Computed values

| compound | space group | theory | refractive index in the long-wavelength limit | ε<sub>inf</sub> | refractive index at 589 nm | birefringence in the long-wavelength limit | birefringence (λ = 589 nm) | Abbe number |
|---|---|---|---|---|---|---|---|---|
| monoclinic Pb<sub>5</sub>TeO<sub>8</sub> | P2<sub>1</sub>/c | r²SCAN shifted to the HSE06 gap | 2.28 | 5.18 | 2.38 | 0.025 | 0.028 | 16 |